adsorbate-free W(110), surface W atom (bonded to 10 W, and to C and Mo of the adsorbate; level with the adsorbate-free surface's top heavy atom; one of 3 alike) beside reacted Mo(CO)6 (split into C5MoO5 (on W) and CO (on W)), areal coverage of 0.88 per square nanometer by r²SCAN ΔSCF on r²SCAN+rVV10 geometries (remark: its lab check passed, but had no case like this; other products may be lower) => core-level W 4f7/2 binding energy (from the Fermi level, calibrated to one measured line) 31.14 eV, core-level W 4f7/2 binding-energy shift (relative to the substrate's own line) -0.26 eV, initial-state part of the W 4f7/2 shift (relative to the substrate's own line) -0.15 eV, final-state (screening) part of the W 4f7/2 shift (relative to the substrate's own line) -0.11 eV
adsorbate-free Ir(111), W atom (in C4O4W; bonded to 4 C, and to 3 Ir of the surface) of reacted W(CO)6 (split into C4O4W (on Ir) and 2 × CO (on Ir)), areal coverage of 0.98 per square nanometer by r²SCAN ΔSCF on r²SCAN+rVV10 geometries (remark: its lab check passed, but had no case like this; its calibration, in a metal, may not carry over; other products may be lower; less sure for a transition metal in a compound) => core-level W 4f7/2 binding energy (from the Fermi level, calibrated to one measured line) 30.99 eV
adsorbate-free (111) surface of CoSi$_{2}$ with Si/Co/Si as its top three atomic layers, W atom (bonded to 6 C, and to Si of the surface) of intact adsorbed W(CO)6, areal coverage of 0.91 per square nanometer by r²SCAN ΔSCF on r²SCAN+rVV10 geometries (remark: its lab check passed, but had no case like this; partly dissociated, with a bond stretched by over 18%; its calibration, in a metal, may not carry over; at best metastable, as a reacted form is lower; less sure for a transition metal in a compound) => core-level W 4f7/2 binding energy (from the Fermi level, calibrated to one measured line) 31.40 eV
adsorbate-free Ru(0001), W atom (bonded to 6 C, and to 2 Ru of the surface) of intact adsorbed W(CO)6, areal coverage of 0.99 per square nanometer by PBEsol ΔSCF on r²SCAN+rVV10 geometries (remark: its lab check passed, but had no case like this; its calibration, in a metal, may not carry over; at best metastable, as a reacted form is lower; less sure for a transition metal in a compound) => core-level W 4f7/2 binding energy (from the Fermi level, calibrated to one measured line) 31.31 eV
W(110)/a-SiO$_{2}$/W(110) (+1.8 O/nm²), W atom (bonded to 1 O at 2.31 Å and 8 W at 2.65 to 3.18 Å; in the electrode's outer plane) in a stack by LAK ΔSCF on r²SCAN geometries (remark: atoms' shifts narrowly missed their lab check; one small model of the interface; the stack has a lower, rebuilt form) => core-level W 4f7/2 binding energy (from the Fermi level, calibrated to one measured line) 31.08 eV, core-level W 4f binding-energy shift (relative to the mean line inside the electrode) -0.09 eV
amorphous HfO$_{2}$ sandwiched between two W(110) electrodes, W atom (bonded to 2 O at 2.10 to 2.33 Å and 8 W at 2.70 to 3.29 Å; in the electrode's outer plane) in a stack by LAK ΔSCF on r²SCAN geometries (remark: atoms' shifts narrowly missed their lab check; one small model of the interface; the stack has a lower, rebuilt form) => core-level W 4f7/2 binding energy (from the Fermi level, calibrated to one measured line) 31.58 eV, core-level W 4f binding-energy shift (relative to the mean line inside the electrode) 0.42 eV
h-BN on monolayer WSe2, mean line of the regular W atoms inside the monolayer WSe2 in a stack by r²SCAN ΔSCF on HSE06+D3(BJ) geometries (remark: one small model of the interface) => core-level W 4f7/2 binding energy (from the valence band maximum of monolayer WSe2, calibrated to one measured line) 31.57 eV
bare NiSi(010), in the setting Pnma, whose b is the shortest axis, W atom (bonded to O and 4 Cl, and to Si and Ni of the surface) of intact adsorbed WOCl4, coverage 0.89 per nm² by PBEsol ΔSCF on r²SCAN+rVV10 geometries (remark: its lab check passed, but had no case like this; the thin slab distorts; the surface is metastable, as it has a lower form; its calibration, in a metal, may not carry over; at best metastable, as a reacted form is lower; less sure for a transition metal in a compound) => core-level W 4f7/2 binding energy (from the Fermi level, calibrated to one measured line) 32.54 eV
W(001)/orthorhombic Hf$_{0.5}$Zr$_{0.5}$O$_{2}$/W(001) stack with 6.0 extra O atoms per nm², W atom (bonded to 1 H at 1.86 Å, 2 O at 2.16 to 2.17 Å and 6 W at 2.66 to 3.41 Å; bonded to the added H; in the electrode's outer plane that the polarization points towards) at interstitial H (0.4 Å outside the electrode's outer plane that the polarization points towards) in a stack by PBEsol ΔSCF on r²SCAN geometries (remark: atoms' shifts narrowly missed their lab check; one small model of the interface; the stack has a lower, rebuilt form) => core-level W 4f7/2 binding energy (from the Fermi level, calibrated to one measured line) 31.35 eV, core-level W 4f binding-energy shift (relative to the mean line inside the electrode without the defect) 0.30 eV, initial-state part of the W 4f shift (relative to the mean line inside the electrode without the defect) 0.47 eV, final-state (screening) part of the W 4f shift (relative to the mean line inside the electrode without the defect) -0.17 eV
clean (110) surface of NiAl, W atom (bonded to 6 F, and to Ni of the surface) of intact adsorbed WF6, areal coverage of 1.08 per square nanometer by r²SCAN ΔSCF on r²SCAN+rVV10 geometries (remark: its lab check passed, but had no case like this; partly dissociated, with a bond stretched by over 18%; may be in another magnetic state; its calibration, in a metal, may not carry over; at best metastable, as a reacted form is lower; less sure for a transition metal in a compound) => core-level W 4f7/2 binding energy (from the Fermi level, calibrated to one measured line) 33.79 eV
Mo(110) slab with a p(2×1) array of O adatoms in threefold-coordinated hollows (½ monolayer), W atom (bonded to 6 C) of intact adsorbed W(CO)6, areal coverage of 0.89 per square nanometer by r²SCAN ΔSCF on r²SCAN+rVV10 geometries (remark: its lab check passed, but had no case like this; its calibration, in a metal, may not carry over; at best metastable, as a reacted form is lower; less sure for a transition metal in a compound) => core-level W 4f7/2 binding energy (from the Fermi level, calibrated to one measured line) 31.18 eV
bare tetragonal W2N(001), of the β-Mo2N type, surface W atom (bonded to 3 N; 0.3 Å below the surface's top heavy atom; one of 8 alike) by r²SCAN ΔSCF on r²SCAN+rVV10 geometries (remark: its lab check passed, but had no case like this; the surface is metastable, as it has a lower form; its calibration, in a metal, may not carry over) => core-level W 4f7/2 binding energy (from the Fermi level, calibrated to one measured line) 31.97 eV